Simulation summary

amorphous Al34Y34Si32 oxynitride with 31% N by r²SCAN with HSE06's shift (remark: a learned potential made the glass) => theoretical Tauc gap 4.70 eV, refractive index at 633 nm 1.885
non-crystalline HfAlOx (Hf:Al = 63:37) by r²SCAN+rVV10 (remark: a learned potential made the glass) => mass density (ρ) 7.641 g cm⁻³, Young's modulus 154 GPa, mean cation coordination number 5.69, average distance between bonded atoms 2.018 Å, E_form -3.56 eV atom⁻¹
non-crystalline AsS (atomic ratio As:S = 50:50) by r²SCAN+rVV10 (remark: a learned potential made the glass) => mass density (ρ) 3.374 g cm⁻³, Young's modulus 15.5 GPa, CN_avg 2.50, average distance between bonded atoms 2.325 Å, E_form -0.0377 eV atom⁻¹
non-crystalline Si–Sb–Te (31 at.% Si, 15 at.% Sb and 54 at.% Te) by r²SCAN with HSE06's shift (remark: a learned potential made the glass) => refractive index at 1550 nm 3.417
amorphous Bi63W37 oxide by r²SCAN with HSE06's shift (remark: a learned potential made the glass) => theoretical Tauc gap 3.74 eV, refractive index at 633 nm 2.139
non-crystalline Ge–Sb–Se (6 at.% Ge, 46 at.% Sb and 48 at.% Se) by r²SCAN+rVV10 (remark: a learned potential made the glass) => mass density (ρ) 5.265 g cm⁻³, Young's modulus 20.4 GPa, CN_avg 2.70, average distance between bonded atoms 2.672 Å, E_form -0.112 eV atom⁻¹
non-crystalline TiZrNbOx (Ti:Zr:Nb = 49:42:9) by r²SCAN with HSE06's shift (remark: a learned potential made the glass) => theoretical Tauc gap 4.22 eV, refractive index at 633 nm 2.328
amorphous Si93Al7 oxynitride with 48% N by r²SCAN with HSE06's shift (remark: a learned potential made the glass) => theoretical Tauc gap 4.88 eV, refractive index at 633 nm 1.744
non-crystalline tantalum titanium oxide (Ti/(Ta+Ti) = 0.22) by r²SCAN+rVV10 (remark: a learned potential made the glass) => mass density (ρ) 6.853 g cm⁻³, Young's modulus 100 GPa, mean cation coordination number 5.61, average distance between bonded atoms 1.952 Å, E_form -3.08 eV atom⁻¹
non-crystalline InSnZrOx (In:Sn:Zr = 49:39:12) by r²SCAN+rVV10 (remark: a learned potential made the glass) => mass density (ρ) 6.604 g cm⁻³, Young's modulus 118 GPa, mean cation coordination number 5.84, average distance between bonded atoms 2.119 Å, E_form -2.00 eV atom⁻¹
amorphous Si61Mg39 oxide by r²SCAN with HSE06's shift (remark: a learned potential made the glass) => theoretical Tauc gap 6.08 eV, refractive index at 633 nm 1.546
non-crystalline Hf-Al-Si-O-N (cation ratio Hf:Al:Si = 75:13:12, N/(N+O) = 0.16) by DFT (r2SCAN) (remark: a learned potential made the glass) => static dielectric constant 17.6
non-crystalline Si-Y-O-N (cation ratio Si:Y = 56:44, N/(N+O) = 0.07) by a learned potential => mass density (ρ) 3.712 g cm⁻³, number density n 74.05 atoms/nm³, mean cation coordination number 5.143
non-crystalline Si-Ca-Al-O-N (cation ratio Si:Ca:Al = 58:28:14, N/(N+O) = 0.07) by r²SCAN+rVV10 (remark: a learned potential made the glass) => mass density (ρ) 2.704 g cm⁻³, Young's modulus 80.8 GPa, mean cation coordination number 4.58, average distance between bonded atoms 1.934 Å, E_form -2.99 eV atom⁻¹
non-crystalline SiAlOx (Si:Al = 56:44) by r²SCAN+rVV10 (remark: a learned potential made the glass) => mass density (ρ) 2.533 g cm⁻³, Young's modulus 86.5 GPa, mean cation coordination number 4.12, average distance between bonded atoms 1.696 Å, E_form -3.02 eV atom⁻¹
non-crystalline Ge–Te–Se (28 at.% Ge, 29 at.% Te and 43 at.% Se) by DFT (r2SCAN) (remark: a learned potential made the glass) => static dielectric constant 12.6
non-crystalline HfZrBaOx (Hf:Zr:Ba = 72:17:11) by DFT (r2SCAN) (remark: a learned potential made the glass) => static dielectric constant 17.7
non-crystalline Hf-Mg-O-N (cation ratio Hf:Mg = 60:40, N/(N+O) = 0.16) by DFT (r2SCAN) (remark: a learned potential made the glass) => static dielectric constant 17.6
non-crystalline Hf-Al-Si-O-N (cation ratio Hf:Al:Si = 46:32:22, N/(N+O) = 0.23) by DFT (r2SCAN) (remark: a learned potential made the glass) => static dielectric constant 12.9
a-W–Al–P (66 at.% W, 29 at.% Al and 5 at.% P) by DFT (r2SCAN) (remark: a learned potential made the glass) => mass density (ρ) 13.78 g cm⁻³, CN_avg 12.3, average distance between bonded atoms 2.812 Å, E_form 0.173 eV atom⁻¹
amorphous In53Zn37Ge10 oxide by r²SCAN+rVV10 (remark: a learned potential made the glass) => mass density (ρ) 6.245 g cm⁻³, Young's modulus 99.6 GPa, mean cation coordination number 5.04, average distance between bonded atoms 2.075 Å, E_form -1.70 eV atom⁻¹
amorphous Al56Si23Ca21 oxide by r²SCAN+rVV10 (remark: a learned potential made the glass) => mass density (ρ) 2.811 g cm⁻³, Young's modulus 94.4 GPa, mean cation coordination number 4.61, average distance between bonded atoms 1.924 Å, E_form -3.20 eV atom⁻¹
non-crystalline GaInSiWOx (Ga:In:Si:W = 56:22:12:10) by DFT (r2SCAN) (remark: a learned potential made the glass) => static dielectric constant 11.7
a-Co–Si–P (67 at.% Co, 20 at.% Si and 13 at.% P) by DFT (r2SCAN) (remark: a learned potential made the glass) => mass density (ρ) 7.460 g cm⁻³, CN_avg 11.8, average distance between bonded atoms 2.478 Å, E_form -0.213 eV atom⁻¹